Within RPBE//rev-vdW-DF2, breakdown of CHCC already adsorbed on molybdenum (111) into CHC* and adsorbed C is found to have an activation barrier relative to the adsorbed reactant of 1.06 eV.
Within DFT-r2SCAN, an O atom (bonded to 2 In and 1 Ga at 1.85 to 2.17 Å) in non-crystalline InGaZnO$_{4}$ (quenched, defect-free, sample ID 5) (remark: such values missed their lab check; a learned potential made the glass) is found to have a ¹⁷O QCC (C_Q) of 4.97 MHz and an asymmetry parameter of the nuclear quadrupole interaction of 0.33.
the gas-phase oxidative addition Ir(EtCp) + NH3 → IrH(EtCp)(NH2) was studied in transition-state theory with Eckart tunneling on ωB97M-V//ωB97X-D3(BJ) (remark: this method missed its lab check on rates; in ωB97M-V at 300 °C it's limited by collisions, so only an upper bound; needs a change of spin, so may be far slower; overstated, as the saddle lies below the reactants; may be far slower at low pressure; strong spin-orbit coupling is left out), where its log10(k$_{∞}$/cm³ molecule⁻¹ s⁻¹) at 100 °C on the triplet surface equals -9.3, its log10(k$_{∞}$/cm³ molecule⁻¹ s⁻¹) at 200 °C on the triplet surface equals -9.2, its log10(k$_{∞}$/cm³ molecule⁻¹ s⁻¹) at 300 °C on the triplet surface equals -9.2 and its log10(k$_{∞}$/cm³ molecule⁻¹ s⁻¹) at 400 °C on the triplet surface equals -9.3.
the gas-phase dissociative electron attachment e⁻ + ZnCl(NMe2) → ZnCl + NMe2⁻ was studied in CCSD(T)//ωB97X-D3(BJ) (remark: not checked against measurements), where its thermochemical threshold E$_{th}$(0 K) equals 2.57 eV.
A Ga atom (neighbours O at 1.84, 1.87 and 1.88 Å; H at 1.56 Å; nearest metal Zn at 2.94 Å; 1.56 Å from the defect) at interstitial H (charge -1; as H on metal; nearest metals Ga at 1.6 Å, Ga at 2.4 Å, In at 2.4 Å, Zn at 2.5 Å and Zn at 3.2 Å) in a-In–Ga–Zn–O with cation ratio In:Ga:Zn = 1:1:2 was studied in DFT-r2SCAN (remark: not checked against measurements; a learned potential made the glass; usually not the lowest form at this charge; without the cell's charged background, about 0.2 eV higher per unit of positive charge; with the core hole its sign may differ), where its initial-state Ga 1s core-level binding energy shift relative to the Ga average in the defect-free film equals -0.13 eV and its initial-state chemical shift of the Ga 1s XPS binding energy from the same atom's defect-free value equals 0.08 eV.
an antipolar Pbca ZrO$_{2}$ (100) slab in vacuum (6 cation layers) (4 adsorbed H$_{2}$O per face per 27 Å² surface unit cell, indices based on a 10.1 × 5.3 × 5.1 Å unit cell) was studied in r²SCAN on r²SCAN+rVV10 geometries (remark: the same calculation in r2SCAN+rVV10 missed its lab check), where its surface energy σ (mean of both faces, relative to the crystal and free H2O at 0 K) equals -0.89 J m⁻² and its ΔE$_{ads}$ per H$_{2}$O vs. the bare slab (exothermic if negative) equals -1.158 eV.
atomic H adsorbed on Al/Ni-terminated NiAl(110) precovered with 6.4 CN per nm² (surface cell area 0.94 nm²) was studied in optB88-vdW//rev-vdW-DF2 (remark: the same calculation in rev-vdW-DF2 missed its lab check on clean surfaces), where its H$_{2}$(g)-referenced formation energy equals -0.06 eV and its shift in adsorption energy vs. the clean surface (positive if weaker) equals 0.19 eV.
the reaction Rh(C2H4)(acac)* → Rh(acac)* + C2H4* on Rh(211) (acac: acetylacetonate) was studied in harmonic transition-state theory on optB88-vdW//rev-vdW-DF2 (remark: the same calculation in rev-vdW-DF2 missed its lab check on barriers), where its 200 °C forward rate constant, log10(k/s⁻¹) equals 8.4, its 300 °C forward rate constant, log10(k/s⁻¹) equals 9.0, its 400 °C forward rate constant, log10(k/s⁻¹) equals 9.5 and its log10 of the backward rate constant in site⁻¹ s⁻¹ at 300 °C and unit coverages equals 5.7.
Within r²SCAN+rVV10//rev-vdW-DF2, the surface reaction CH$_{3}$F(a) → CH$_{3}$(a) + F(a) on the Si termination of hexagonal MoSi$_{2}$(10-11) (remark: not checked against measurements) is found to have a ΔE$_{rxn}$ (species adsorbed separately) of -2.40 eV.
The reaction O-H* + Ru(EtCp)(NC4H4) → O-Ru(EtCp)* + pyrrole (Ru(EtCp)(NC4H4) = (ethylcyclopentadienyl)(pyrrolyl)ruthenium) at a full inhibitor layer of (dimethylamino)trimethylsilane (bound by SiMe3(NMe2) + H* → SiC3H9* + C2H7N; 0.7 per nm²) on methylated amorphous SiO$_{2}$ with 2.8 × 10¹⁴ Si-CH$_{3}$/cm² and 1.4 × 10¹⁴ OH/cm² (SiOCH model) (1.45 nm² supercell) was studied in ωB97M-V//r²SCAN+rVV10 (remark: not checked against measurements; one patch of a glass that a learned potential made; the slab may have a lower form), where its reaction energy to the adsorbed products, relative to the separated reactants equals 0.56 eV and its reaction energy from the separated reactants to the separated products equals 1.48 eV.
Within rev-vdW-DF2//r²SCAN+rVV10, 1,3-diisopropylimidazol-2-ylidene adsorbed on bare TiN(100) (1.16 nm² cell) (remark: not checked against measurements; crowded by its periodic images) is found to have a non-dissociative adsorption energy (negative if bound) of -1.56 eV.
Within RPBE on r²SCAN geometries, vacancy-mediated migration of copper in TiC in Fm-3m, No. 225 (C-site substitutional–vacancy pair, vacancy also on the C site) (remark: the same calculation in r2SCAN missed its lab check) is found to have an E$_{a}$ for diffusion at constant c$_{v}$ of 2.38 eV.
A surface Zn atom (bonded to 4 O; 1.2 Å below the adsorbate-free surface's top heavy atom; one of 3 alike) beside the adsorbed product of the step O-H* + WF6 → O-WF5* + HF on hydroxyl-covered wurtzite-type ZnO(0001) bearing 5.6 bridge-bonded OH groups per square nanometer (areal coverage of 0.92 per square nanometer) was studied in r²SCAN ΔSCF on r²SCAN+rVV10 geometries (remark: its lab check passed, but had no case like this; the slab has an unscreened polarization field; the slab's own field lowers the top's lines by roughly 0.2 eV against the substrate's; the product may have lower forms), where its XPS chemical shift of Zn 2p3/2 from the substrate component equals 0.55 eV and its initial-state part of BE(Zn 2p3/2) − BE(substrate Zn 2p3/2) equals 0.27 eV.
Within B3LYP-D4/C-PCM with no outer waters, aqueous C2H10N2²⁺ (singlet, protonated at amine N ×2; ligand, in any protonation state: ethylenediamine) is found to have a highest ν$_{harm}$ of 3485 cm-1.
Nitrogen-site carbon in wurtzite AlN (charge 0, spin 1/2, about Cs symmetry, nucleus: Al with 4 N at 1.89 to 1.91 Å, 2.98 Å from the atom with the most spin) was studied in DFT-HSE06 (remark: the isotropic part lacks core polarization), where its ²⁷Al principal hyperfine constant A$_{ii}$ (smallest in magnitude) equals 3.47 MHz, its intermediate-magnitude principal value of the ²⁷Al hyperfine tensor equals 3.57 MHz and its aluminum-27 A-tensor principal value with the largest magnitude equals 4.58 MHz.
Within DFT-r2SCAN, a Ga atom (bonded to 4 O; 3.27 Å from the defect) at interstitial H (charge -1; as H on metal; nearest metals Ga at 1.6 Å, Zn at 2.1 Å, In at 2.7 Å, Zn at 3.2 Å and Ga at 3.3 Å) in a-In–Ga–Zn–O with cation ratio In:Ga:Zn = 1:3:6 (remark: such values missed their lab check; a learned potential made the glass; usually not the lowest form at this charge; includes a lasting rearrangement of the glass) is found to have a C_Q(⁷¹Ga) of -17.2 MHz and an asymmetry parameter of the nuclear quadrupole interaction of 0.57.
Within r²SCAN+rVV10, an N atom (bonded to H, C and N) of intact adsorbed benzotriazole on Ru(0001)-(2×2) with 0.25 ML of O in hcp sites (areal coverage of 0.99 per square nanometer) is found to have a bond distance R(N–H) of 1.01 Å, a bond distance R(N–C) of 1.36 Å, a bond length d(N-N) of 1.37 Å and a vertical offset Δz from the highest non-H atom of the pre-adsorption surface of 1.9 Å.
a stack of nitrided SiO2 on Si(110) (at interface 2) was studied in TASK (remark: one small model of the interface; the same calculation in HSE06 missed its lab check), where its valence-band offset between Si and amorphous SiO$_{2}$, positive when the Si VBM is higher equals 3.44 eV and its conduction band minimum of amorphous SiO$_{2}$ relative to the Si conduction band minimum equals 4.05 eV.
Within RPBE//rev-vdW-DF2, the reaction Ni(tmeda)Cl* → Ni(tmeda)* + Cl* on Ni-terminated δ-Ni2Si(100) (axes b < a < c) (tmeda: tetramethylethylenediamine) (remark: this method puts whole depositions too far uphill) is found to have a ΔE$_{rxn}$ (species adsorbed separately) of -0.48 eV.
Aluminum-site magnesium in zinc-blende AlSb (defects of charge -1 at 1 × 10²⁰ cm⁻³, no scattering by free electrons or holes) was studied in HSE06 (partly with r²SCAN force constants) + T-matrix and Boltzmann transport (remark: the same calculation in r2SCAN missed its lab check on dopants that give free carriers; the defect's scattering is probably a little low), where its mean phonon-defect scattering rate at 0.5 THz (force-constant perturbation only) equals 0.029 ns⁻¹, its mean phonon-defect scattering rate at 1 THz (force-constant perturbation only) equals 0.65 ns⁻¹, its mean phonon-defect scattering rate at 1.5 THz (force-constant perturbation only) equals 16 ns⁻¹, its mean phonon-defect scattering rate at 2 THz (force-constant perturbation only) equals 60 ns⁻¹ and its mean phonon-defect scattering rate at 3 THz (force-constant perturbation only) equals 30 ns⁻¹.
Within HISS, antisite gallium on the nitrogen sublattice in α-GaN (spin magnetic moments of 0 and 1 μB in charge states +4 and +3, respectively) (remark: one charge is never the lowest (negative U); an unsure charge correction; this method missed its lab check) is found to have a (+4/+3) charge transition level above the VBM of 1.35 eV and a (+4/+3) charge transition level below the CBM of 2.71 eV.
Within r²SCAN+rVV10, HfI4 adsorbed on a full inhibitor layer of ethanol (bound by EtOH → C2H5O* + ½ H2; 4.7 per nm²) on clean (111) surface of copper (1.48 nm² supercell) is found to have a nearest-neighbour distance from the molecule's I to inhibitor H of 3.18 Å, a height of the precursor Hf atom above the topmost heavy atom of the undisturbed layer of 3.8 Å and an adsorbate net charge from Bader analysis of -0.02 e.
Within HSE06 ΔSCF on r²SCAN geometries, a defect pair of germanium on a lattice site and selenium on a lattice site in Si-I (charge +2, atom: Ge with 3 Si at 2.39 Å and 1 Se at 2.62 Å, part of the defect) (remark: such values missed their lab check; one k-point can split like atoms by about 0.3 eV) is found to have a Ge 2p core-level binding energy shift relative to substitutional Ge on the Si site in charge state 0 of 1.43 eV.
Within transition-state theory on optB88-vdW//r²SCAN+rVV10, W(CO)6 adsorbed on amorphous Si$_{3}$N$_{4}$ with 4.3 NH$_{2}$ and 4.3 NH per 100 Å² of surface (1.16 nm² supercell) (remark: not checked against measurements; one patch of a glass that a learned potential made; the slab has a lower form) is found to have an activation energy of non-dissociative desorption at 250 °C (Arrhenius) of 0.57 eV, a log10 of the rate constant for non-dissociative desorption in s⁻¹ at 150 °C of 10.0, a log10 of the rate constant for non-dissociative desorption in s⁻¹ at 250 °C of 11.4, a log10 of the rate constant for non-dissociative desorption in s⁻¹ at 350 °C of 12.2 and a log10 of the rate constant for non-dissociative desorption in s⁻¹ at 450 °C of 12.8.